USr2N3Br [P63/mmc, No. 194] by r²SCAN -> total magnetic moment per atom 0.00 μB per atom
Li2ZnGa [F-43m] by GGA-PBEsol -> logarithmically averaged phonon energy ħω_log 18.8 meV, defect-free London length λL 31 nm, coherence length ξ of the defect-free superconductor 11129 nm, electron–phonon coupling constant times mean square phonon energy 233 meV²